{"compound": "Pm-3m TmIn3(100) on P-4m2 AlInAs2(100) [zincblende (110)]", "method": "r2SCAN+rVV10", "shortest nearest-neighbor distance across the interface [Å]": 2.71, "interface dipole potential [eV]": -0.84}
{"compound": "HfPt on amorphous Al2O3", "method": "r²SCAN", "remark": "a learned potential made the glass", "vacuum work function of the separated metal slab [eV]": 3.692, "ideal work of separation with unrelaxed surfaces [J/m2]": 3.289}